DFT results

[r2SCAN+rVV10] monoclinic Zn2S3 (#4): formation enthalpy = -0.75 eV/atom
[PBEsol] hexagonal TiTaMn4 (#186): computed band-gap energy = 0.00 eV